Simulation summary

Q: What does r2SCAN+rVV10 give for CeSbOS2 (P21/m)?
A: The resistivity times mean free path along worst axis is 945 ×10⁻¹⁶ Ω m² and the spin polarisation of current is -40 %.

Task: estimate the r2SCAN result for MnAlGe (Pnma).
Answer: resistivity times mean free path along worst axis 29.2 ×10⁻¹⁶ Ω m²

Q: What does r2SCAN give for V4AuInC2 (P-6m2)?
A: The resistivity times mean free path along worst axis is 22.9 ×10⁻¹⁶ Ω m².

Q: What does r2SCAN give for La5ZnGe2 (I4/mcm)?
A: The resistivity times mean free path along worst axis is 45.7 ×10⁻¹⁶ Ω m² and the spin polarisation of current is 2 %.

Task: estimate the r2SCAN result for Ba2YO4 (I4/mmm).
Answer: resistivity times mean free path along worst axis 47.3 ×10⁻¹⁶ Ω m² and spin polarisation of current -100 %

Q: What does r2SCAN+rVV10 give for LaSnSb2 (P4/mmm)?
A: The resistivity times mean free path along worst axis is 13.2 ×10⁻¹⁶ Ω m².

Task: estimate the r2SCAN result for W2Mn3Co (R-3m).
Answer: resistivity times mean free path along worst axis 14.1 ×10⁻¹⁶ Ω m² and spin polarisation of current 15 %

Task: estimate the r2SCAN result for RhAuAl2 (P4/mmm).
Answer: resistivity times mean free path along worst axis 11.7 ×10⁻¹⁶ Ω m²